{"compound": "monoclinic RuSeTe", "space_group": "P21/c, no. 14", "system": "(001)-oriented surface, 12.3 Å film", "method": "HISS+SOC", "CBM depth below vacuum [eV]": 3.6}
{"compound": "tetragonal SrBiSe2F", "space_group": "P4/nmm, no. 129", "system": "nanosheet, 2 layers", "method": "HSE06+D3", "CBM depth below vacuum [eV]": 4.7}
{"compound": "orthorhombic CsHO", "space_group": "Pnma, no. 62", "system": "(100)-oriented surface, 6.6 Å film", "method": "GGA-PBEsol", "CBM depth below vacuum [eV]": 0.8}
{"compound": "monoclinic ZrTeS4", "space_group": "C2/m, no. 12", "system": "nanosheet, 2 layers", "method": "rVV10", "CBM depth below vacuum [eV]": 5.1}
{"compound": "Rb2NaRhBr6", "system": "(10-10) film, about 13 Å thick (on the ordered crystal's own axes), with Cs for the outermost Rb", "method": "LDA", "CBM depth below vacuum [eV]": 3.7}
{"compound": "RaMg2S3", "space_group": "Immm", "system": "(010) surface, 10.4 Å film", "method": "HISS", "CBM depth below vacuum [eV]": 2.1}
{"compound": "HgZn2Se3", "space_group": "Cc", "system": "(010) surface, 18.5 Å film", "method": "HSE", "CBM depth below vacuum [eV]": 4.4}
{"compound": "monoclinic Pt2S3Se", "space_group": "Cm, no. 8", "system": "nanosheet, 2 layers", "method": "rVV10", "remark": "doubtful", "CBM depth below vacuum [eV]": 5.3}
{"compound": "RbScTe2", "space_group": "P63/mmc", "system": "(11-20) surface, 6.4 Å film", "method": "HSE", "CBM depth below vacuum [eV]": 2.7}
{"compound": "Pt3Sn2SeS9", "space_group": "Cm", "system": "sheet, 1 layer", "method": "SCAN+rVV10", "remark": "doubtful", "CBM depth below vacuum [eV]": 4.8}
{"compound": "tetragonal Si7C", "space_group": "I-42m, no. 121", "system": "(100)-oriented surface, 7.8 Å film", "method": "HSE", "CBM depth below vacuum [eV]": 4.8}
{"compound": "trigonal Ba2H3I", "space_group": "P-3m1, no. 164", "system": "(11-20)-oriented surface, 11.1 Å film", "method": "HSE", "CBM depth below vacuum [eV]": 0.9}
{"compound": "TbAgTe2", "space_group": "P-421m", "system": "(100) surface, 3.5 Å film", "method": "HSE", "remark": "not the ground state", "CBM depth below vacuum [eV]": 3.9}
{"compound": "ZnAlSbTe", "space_group": "R3m", "system": "(11-20) surface, 8.7 Å film", "method": "WC", "CBM depth below vacuum [eV]": 3.8}
{"compound": "Y2PtAs2", "system": "(11-20)-cut slab, about 8 Å thick (on the ordered crystal's own axes), with Pd for the outermost Pt", "method": "r²SCAN", "CBM depth below vacuum [eV]": 3.6}
{"compound": "wurtzite cadmium(II) oxide", "system": "(11-20)-oriented surface, 14.5 Å film", "method": "r²SCAN", "CBM depth below vacuum [eV]": 5.3}